First-principles data

CoFe2Ni2Pt5 in P4mm, -0.5% (100) biaxial strain; PET-OMat-S (machine-learned potential); atomic volume: 13.5 Å3/atom
ordered In0.5Al0.5N in P3m1; HSE03; calculated Eg: 1.97 eV; vs measured: In0.5Al0.5N (alloy, wurtzite, P63mc): optical gap 2.56 eV (film, sputtered on sapphire, degenerate n-type 10^20-10^21 cm-3, Burstein-Moss shifted)
ordered Sn0.375Si0.625 in R3m, +2% biaxial (0001) strain at constant perpendicular cell length; LDA (remark: doubtful); density of electronic states g(E) within roughly 0.2 eV on either side of the Fermi level: 0.030 states/eV per atom
ordered Sc0.6In0.4N in R-3m, -0.75% (0001) biaxial strain; MACE-MPA-0+D3(BJ) (machine-learned potential); strain energy: 1.937 meV/atom; half-trace of the in-plane stress tensor (compression negative): -3.592 GPa